According to r²SCAN, a (211)-oriented surface of Heusler Pd2MnSn has a surface energy σ of 1.2 J m-2.